Relaxed structures from a DFT study of Ge on In's site at the perfect screw dislocation in InP (F-43m)

They can include metastable forms and reference structures, such as a clean host or a free molecule. Learned potentials proposed many of the starting structures, and made any amorphous part.

The defect in the dipole's cell (GeIn287P288, charge +1), relaxed in r2SCAN:
576
Lattice="22.1075 -20.4519 2.0873 21.4886 20.4519 -2.0897 0 0 16.707" pbc="T T T"
In 31.323 10.64 -1.026
P 14.399 9.723 -0.798
P 28.9 9.838 -0.8
In 14.392 7.166 -0.707
P 26.49 6.437 -0.611
P 21.649 9.808 -0.571
In 16.806 10.591 -0.637
In 24.057 10.68 -0.615
P 16.806 13.148 -0.601
In 26.463 14.108 -0.638
P 19.25 6.378 -0.547
In 21.655 7.252 -0.527
P 24.051 13.238 -0.539
In 19.211 14.023 -0.508
In 19.278 3.826 -0.39
P 19.189 16.577 -0.341
In 21.588 17.464 -0.322
In 42.373 0.421 0.028
P 21.494 20.009 -0.022
In 6.022 0.498 0.107
Ge 31.295 0.588 0.148
P 26.792 -3.756 0.405
In 14.7 -3.074 0.41
P 5.917 3.037 0.415
In 37.43 3.76 0.449
In 29.212 -2.883 0.511
P 35.021 2.844 0.637
P 12.349 -4.048 0.736
In 8.326 3.849 0.677
In 12.287 -6.566 0.817
P 8.329 6.417 0.782
P 31.635 -7.213 0.854
In 32.555 7.22 0.913
P 10.75 9.779 1.016
P 32.552 9.78 1.025
In 10.747 7.211 1.129
P 9.84 -7.254 1.182
In 34.032 -6.369 1.231
P 30.124 6.456 1.231
In 13.173 10.588 1.248
P 33.995 -3.767 1.328
In 30.1 3.922 1.285
In 27.694 10.698 1.32
P 13.23 2.891 1.376
P 15.615 6.34 1.418
P 27.698 13.26 1.413
P 11.151 -0.614 1.519
In 18.024 7.204 1.526
In 25.276 7.287 1.484
P 18.019 9.762 1.467
P 25.279 9.842 1.461
In 20.427 10.635 1.52
In 15.584 13.999 1.472
P 4.944 -3.785 1.645
In 36.439 -3.031 1.642
In 7.342 -2.877 1.565
P 27.72 3.033 1.618
In 15.626 3.781 1.579
P 22.872 6.41 1.567
P 20.418 13.191 1.58
In 22.824 14.065 1.569
P 20.492 2.968 1.73
In 22.887 3.856 1.718
P 22.79 16.618 1.75
In 27.74 0.485 1.909
P 36.254 -0.485 1.992
P 25.377 -0.411 2.032
In 13.46 0.382 2
P 18.205 -0.465 2.106
In 20.595 0.425 2.052
In 38.699 0.389 2.095
In 2.385 0.457 2.084
P 7.236 -0.356 2.173
P 20.807 -17.484 2.405
In 23.21 -16.597 2.412
P 23.112 -3.829 2.385
In 18.283 -3.014 2.382
In 25.512 -2.947 2.439
P 15.886 -3.894 2.523
P 38.652 2.926 2.506
In 4.719 3.878 2.521
P 23.183 -14.041 2.563
In 18.333 -13.255 2.604
In 25.591 -13.173 2.643
In 20.739 -9.82 2.611
P 20.732 -7.262 2.555
In 23.139 -6.385 2.564
P 15.919 -14.132 2.711
P 18.329 -10.696 2.666
P 25.591 -10.61 2.669
P 28.007 -7.172 2.72
In 15.894 -6.449 2.663
P 30.473 -3.754 2.712
In 11.038 -3.02 2.695
In 27.998 -9.737 2.811
P 9.553 3.125 2.838
In 33.827 3.784 2.825
In 13.486 -9.861 2.882
P 13.49 -7.307 2.919
In 30.43 -6.34 2.903
P 33.787 6.345 2.95
In 9.484 0.588 3.088
In 31.332 10.666 3.15
P 35.285 -7.304 3.299
In 8.629 -6.333 3.315
P 11.983 6.348 3.269
In 31.197 0.674 3.436
P 31.367 3.161 3.36
In 11.988 3.775 3.39
In 28.908 7.279 3.363
P 14.381 9.766 3.385
P 28.913 9.837 3.381
P 8.665 -3.759 3.515
In 32.849 -3.063 3.529
In 14.392 7.2 3.474
In 16.797 10.606 3.54
In 26.461 14.097 3.531
P 19.242 6.36 3.631
P 26.496 6.441 3.565
In 21.647 7.24 3.649
P 21.646 9.797 3.606
In 24.054 10.671 3.563
P 16.788 13.167 3.576
P 24.051 13.227 3.635
P 37.681 -3.895 3.702
P 16.852 2.921 3.715
In 26.5 3.892 3.699
In 19.198 14.035 3.672
In 40.083 -3.017 3.842
In 3.704 -2.95 3.78
P 24.111 3.007 3.819
In 19.258 3.803 3.791
P 19.164 16.591 3.843
In 21.568 17.473 3.863
P 28.978 -0.396 4.026
P 39.996 -0.467 4.12
P 21.825 -0.439 4.145
In 16.896 0.384 4.131
In 24.202 0.463 4.113
P 14.459 -0.487 4.246
P 3.532 -0.416 4.166
In 35.291 0.403 4.235
In 42.392 0.421 4.167
In 5.906 0.456 4.249
P 21.457 20.019 4.172
P 24.426 -17.449 4.481
In 19.577 -16.646 4.516
P 19.503 -3.87 4.477
In 21.9 -2.985 4.454
In 19.523 -6.424 4.641
P 26.74 -3.786 4.581
In 14.634 -3.032 4.584
P 5.942 3.019 4.595
In 37.441 3.788 4.649
P 19.553 -14.089 4.677
P 26.802 -14.018 4.737
In 21.962 -13.21 4.658
P 21.956 -10.651 4.703
In 24.366 -9.779 4.745
P 17.12 -7.299 4.735
P 24.36 -7.218 4.673
In 29.147 -2.926 4.679
P 32.99 -0.641 4.704
In 14.719 -13.275 4.836
In 17.123 -9.854 4.769
In 26.768 -6.349 4.776
In 29.21 -13.169 4.923
P 14.717 -10.725 4.927
P 29.208 -10.612 4.916
P 12.195 -3.779 4.885
P 35.036 2.9 4.852
In 8.325 3.964 4.899
P 31.637 -7.249 5.038
In 12.232 -6.372 4.985
P 8.315 6.498 4.972
In 32.554 7.221 5.088
In 31.629 -9.812 5.151
P 10.751 9.792 5.198
P 32.55 9.781 5.196
In 10.753 7.227 5.305
P 9.835 -7.22 5.362
In 34.085 -6.575 5.406
P 30.133 6.423 5.427
P 34.15 -4.053 5.498
In 13.171 10.594 5.469
In 27.684 10.696 5.49
P 13.213 2.828 5.588
In 30.109 3.87 5.553
P 15.607 6.319 5.589
P 18.017 9.758 5.636
P 25.275 9.833 5.638
P 27.681 13.25 5.591
In 7.366 -2.923 5.715
P 22.871 6.407 5.742
In 18.017 7.196 5.701
In 25.275 7.278 5.662
In 20.426 10.633 5.693
P 20.422 13.192 5.749
In 15.58 13.991 5.67
In 22.83 14.07 5.741
P 4.953 -3.802 5.815
In 36.504 -3.078 5.819
P 27.711 3.036 5.794
In 15.612 3.752 5.765
P 20.495 2.967 5.901
In 22.891 3.854 5.892
P 22.804 16.626 5.915
In 9.46 0.551 6.041
In 27.793 0.503 6.118
P 18.201 -0.478 6.2
P 36.569 -0.536 6.195
P 25.408 -0.402 6.227
In 20.584 0.42 6.184
P 7.12 -0.416 6.301
In 38.905 0.402 6.28
In 2.366 0.454 6.3
In 13.357 0.345 6.433
In 18.269 -3.021 6.538
P 20.805 -17.487 6.576
In 23.207 -16.605 6.583
P 23.114 -3.827 6.573
In 25.513 -2.94 6.631
P 23.183 -14.049 6.737
P 20.734 -7.257 6.74
In 23.141 -6.384 6.747
P 15.874 -3.907 6.654
P 38.689 2.929 6.68
In 4.713 3.875 6.673
In 18.342 -13.243 6.785
In 25.59 -13.177 6.821
P 25.582 -10.62 6.845
In 20.743 -9.815 6.793
In 15.892 -6.461 6.821
P 15.932 -14.11 6.903
P 18.334 -10.686 6.851
P 27.987 -7.207 6.891
P 30.413 -3.807 6.858
In 13.484 -9.861 7.019
In 27.994 -9.768 6.984
P 13.479 -7.305 7.015
P 32.949 -0.622 6.958
P 9.542 2.987 6.968
In 33.746 3.793 7.037
In 30.402 -6.371 7.072
In 11.044 -3.128 7.128
P 33.772 6.354 7.134
In 31.324 10.645 7.33
P 11.969 6.342 7.441
In 8.608 -6.353 7.506
In 32.839 -3.139 7.457
In 11.939 3.775 7.542
In 28.893 7.298 7.527
P 35.274 -7.299 7.565
P 11.152 -0.613 7.61
P 31.345 2.993 7.596
In 14.39 7.168 7.649
P 14.397 9.726 7.562
P 28.9 9.846 7.552
P 8.616 -3.796 7.729
P 26.493 6.43 7.741
In 16.805 10.592 7.718
In 24.06 10.679 7.738
In 26.466 14.104 7.714
P 19.253 6.376 7.807
In 21.658 7.249 7.827
P 21.651 9.806 7.782
P 16.803 13.15 7.755
P 24.053 13.236 7.813
In 19.208 14.024 7.847
P 37.665 -3.906 7.932
In 3.72 -2.938 7.948
P 16.886 2.934 7.896
In 26.502 3.877 7.898
In 40.064 -3.022 8.043
P 24.104 3.003 7.996
In 19.28 3.824 7.966
P 19.183 16.578 8.016
In 21.583 17.463 8.034
In 35.156 0.349 8.154
P 3.618 -0.399 8.343
P 21.768 -0.436 8.317
P 28.915 -0.418 8.259
In 17.108 0.406 8.304
In 24.156 0.457 8.274
P 21.488 20.008 8.34
P 14.775 -0.532 8.398
P 39.983 -0.478 8.389
In 42.37 0.419 8.388
In 6.02 0.497 8.462
In 31.249 0.556 8.51
In 21.875 -2.982 8.626
P 24.416 -17.448 8.661
In 19.598 -16.63 8.696
P 19.476 -3.864 8.65
In 21.972 -13.208 8.833
In 19.508 -6.42 8.818
P 26.746 -3.803 8.76
In 14.703 -3.073 8.764
P 5.917 3.037 8.77
In 37.417 3.753 8.803
P 19.565 -14.079 8.854
P 26.804 -14.018 8.916
P 21.96 -10.652 8.88
In 17.108 -9.847 8.948
In 24.368 -9.783 8.924
P 17.1 -7.289 8.915
P 24.36 -7.225 8.852
In 29.153 -2.926 8.861
In 14.703 -13.254 9.017
In 26.768 -6.36 8.951
P 35.012 2.83 8.984
In 8.326 3.849 9.032
In 29.207 -13.148 9.134
P 14.691 -10.692 9.104
P 29.213 -10.592 9.107
P 12.351 -4.045 9.09
P 8.329 6.418 9.136
P 31.63 -7.219 9.215
In 12.289 -6.563 9.171
In 31.639 -9.79 9.335
In 32.557 7.235 9.273
P 10.749 9.78 9.373
P 32.555 9.793 9.382
P 9.841 -7.249 9.536
In 10.746 7.213 9.484
In 34.024 -6.368 9.595
P 30.118 6.497 9.599
In 13.17 10.597 9.607
P 33.979 -3.768 9.705
P 13.231 2.891 9.73
In 30.118 3.969 9.666
In 27.698 10.695 9.678
P 15.616 6.339 9.771
In 25.282 7.285 9.836
P 18.021 9.762 9.82
P 25.282 9.841 9.814
P 27.701 13.258 9.767
In 15.58 14.003 9.828
In 7.343 -2.878 9.918
P 11.153 -0.613 9.873
In 15.627 3.78 9.932
P 22.877 6.407 9.921
In 18.025 7.204 9.879
In 20.428 10.634 9.872
P 20.419 13.19 9.931
In 22.826 14.064 9.922
P 4.946 -3.789 9.998
In 36.423 -3.032 10
P 27.739 3.021 9.97
P 20.496 2.967 10.085
In 22.893 3.852 10.075
P 22.792 16.617 10.101
In 27.691 0.46 10.306
P 36.228 -0.488 10.353
P 25.328 -0.418 10.403
In 13.462 0.382 10.354
In 20.601 0.423 10.413
In 2.38 0.456 10.442
P 18.209 -0.464 10.463
P 7.237 -0.357 10.526
In 38.675 0.384 10.457
P 23.096 -3.838 10.739
In 18.286 -3.014 10.738
P 20.806 -17.485 10.761
In 23.209 -16.599 10.768
In 25.492 -2.953 10.793
P 23.181 -14.044 10.918
P 20.726 -7.266 10.91
In 23.13 -6.392 10.919
P 15.887 -3.892 10.878
P 38.645 2.923 10.86
In 4.719 3.878 10.876
In 18.332 -13.258 10.959
In 25.589 -13.176 10.998
P 18.327 -10.699 11.02
P 25.588 -10.615 11.024
In 20.736 -9.824 10.966
In 15.897 -6.446 11.018
In 11.04 -3.019 11.05
P 15.92 -14.136 11.064
P 28.001 -7.18 11.073
P 30.452 -3.758 11.056
In 13.49 -9.854 11.238
In 27.996 -9.742 11.167
P 9.553 3.125 11.191
In 33.789 3.773 11.178
P 13.492 -7.301 11.274
In 30.421 -6.335 11.259
P 33.786 6.339 11.302
In 9.485 0.589 11.441
In 31.273 0.582 11.459
In 31.333 10.667 11.509
P 11.984 6.348 11.622
P 35.278 -7.293 11.665
In 8.63 -6.333 11.67
P 31.353 3.111 11.718
In 11.988 3.775 11.743
In 28.91 7.281 11.741
P 14.382 9.766 11.737
P 28.913 9.84 11.746
In 14.393 7.2 11.826
P 8.666 -3.759 11.869
In 32.808 -3.006 11.893
P 26.497 6.443 11.921
In 16.799 10.607 11.892
In 24.055 10.67 11.915
P 16.791 13.167 11.927
In 26.462 14.096 11.885
In 26.51 3.892 12.037
P 19.243 6.359 11.984
In 21.648 7.24 12
P 21.647 9.796 11.958
P 24.052 13.226 11.988
In 19.201 14.034 12.024
P 37.672 -3.891 12.061
In 3.705 -2.951 12.132
P 16.853 2.92 12.068
In 19.259 3.802 12.144
In 40.074 -3.016 12.199
P 24.119 3.006 12.176
P 19.167 16.59 12.192
In 21.57 17.473 12.214
P 29.029 -0.36 12.371
P 39.975 -0.467 12.484
P 3.534 -0.417 12.518
P 21.826 -0.438 12.515
In 16.897 0.383 12.486
In 42.375 0.419 12.526
In 24.205 0.462 12.497
P 21.458 20.019 12.521
P 14.46 -0.487 12.6
In 35.217 0.375 12.602
In 5.907 0.456 12.602
P 24.425 -17.45 12.837
P 19.503 -3.871 12.834
In 21.899 -2.985 12.813
In 19.57 -16.649 12.87
P 26.73 -3.786 12.929
In 14.636 -3.033 12.94
P 5.943 3.019 12.949
P 19.55 -14.092 13.032
In 21.96 -13.212 13.013
P 24.357 -7.219 13.026
In 19.523 -6.425 12.997
In 29.121 -2.878 12.997
In 37.428 3.78 13
P 26.802 -14.018 13.092
P 21.954 -10.653 13.058
In 17.122 -9.856 13.123
In 24.364 -9.78 13.098
P 17.12 -7.301 13.091
In 26.765 -6.346 13.125
P 32.887 -0.587 13.097
In 14.715 -13.28 13.187
P 12.196 -3.779 13.24
P 35.024 2.887 13.195
In 29.21 -13.167 13.278
P 14.717 -10.728 13.28
P 29.209 -10.609 13.272
In 12.233 -6.372 13.341
In 8.326 3.965 13.253
P 8.316 6.499 13.326
P 31.636 -7.241 13.392
In 32.547 7.206 13.437
In 31.629 -9.804 13.506
P 10.752 9.794 13.55
P 32.549 9.768 13.551
P 9.835 -7.219 13.719
In 10.754 7.229 13.658
In 34.077 -6.538 13.766
P 30.137 6.385 13.797
In 13.172 10.598 13.818
In 27.683 10.699 13.85
P 34.125 -4.009 13.861
P 13.213 2.828 13.941
In 30.121 3.814 13.87
P 15.608 6.317 13.94
P 27.68 13.253 13.948
In 25.272 7.279 14.014
P 18.018 9.757 13.988
P 25.274 9.835 13.993
In 20.427 10.633 14.045
In 15.585 13.991 14.021
In 7.367 -2.923 14.068
P 27.709 3.05 14.147
In 15.612 3.751 14.117
P 22.868 6.409 14.096
In 18.017 7.196 14.052
P 20.424 13.192 14.1
In 22.832 14.07 14.093
P 4.955 -3.803 14.167
In 36.491 -3.075 14.177
In 22.891 3.857 14.241
P 20.495 2.967 14.256
P 22.806 16.625 14.266
In 27.861 0.521 14.443
In 9.461 0.551 14.393
In 20.58 0.42 14.545
P 18.199 -0.479 14.557
P 36.519 -0.534 14.566
P 25.463 -0.386 14.6
In 38.867 0.397 14.642
P 7.121 -0.417 14.653
In 2.367 0.455 14.65
In 13.355 0.345 14.786
P 20.801 -17.487 14.929
In 23.204 -16.605 14.937
P 23.125 -3.82 14.931
In 18.269 -3.023 14.895
P 15.874 -3.91 15.01
In 25.524 -2.926 14.983
P 38.684 2.928 15.031
In 4.714 3.877 15.026
P 23.183 -14.048 15.092
In 18.337 -13.246 15.14
In 20.742 -9.814 15.148
P 20.739 -7.255 15.096
In 23.146 -6.378 15.102
In 25.59 -13.174 15.175
P 18.333 -10.688 15.206
P 25.584 -10.615 15.199
P 27.989 -7.198 15.242
In 15.89 -6.464 15.176
P 30.4 -3.788 15.188
P 15.925 -14.117 15.256
In 27.995 -9.76 15.339
P 9.542 2.987 15.321
In 13.481 -9.869 15.373
P 13.478 -7.312 15.37
In 30.402 -6.354 15.421
P 32.851 -0.53 15.387
In 33.734 3.734 15.377
In 11.043 -3.129 15.482
P 33.748 6.306 15.484
In 32.804 -3.091 15.817
P 11.969 6.341 15.794
P 35.278 -7.294 15.909
In 8.608 -6.353 15.862
In 11.94 3.775 15.895
In 28.896 7.288 15.875
P 11.151 -0.613 15.963
P 31.318 2.842 15.963
P 8.615 -3.795 16.084
P 16.884 2.935 16.249
In 26.492 3.887 16.24
P 37.672 -3.905 16.279
In 3.722 -2.937 16.3
P 24.1 3.006 16.349
In 40.07 -3.023 16.393
In 35.128 0.366 16.539
P 29.108 -0.322 16.591
In 24.171 0.46 16.624
P 39.987 -0.479 16.731
P 3.62 -0.398 16.693
P 21.78 -0.433 16.673
In 17.101 0.407 16.657
P 14.771 -0.533 16.751
P 24.417 -17.447 17.013
In 19.595 -16.63 17.048
P 19.48 -3.864 17.005
In 21.88 -2.98 16.981
P 19.565 -14.078 17.207
In 21.973 -13.202 17.186
P 21.968 -10.644 17.233
P 24.38 -7.205 17.206
In 19.507 -6.422 17.172
P 26.806 -14.016 17.268
In 17.101 -9.857 17.301
In 24.377 -9.767 17.277
P 17.098 -7.296 17.269
In 26.791 -6.327 17.302
In 14.684 -13.28 17.369
In 29.208 -13.145 17.487
P 14.682 -10.712 17.457
P 29.215 -10.588 17.459
In 31.642 -9.786 17.686
